ordered CoFe2Te0.5Se2.5 (Pm), element: Fe by r2SCAN, contact part → Fermi contact hyperfine field at Fe 18.2 T
Fe2Ga (I4/mmm), element: Fe by r2SCAN, contact part → Fermi contact hyperfine field at Fe 20.2 T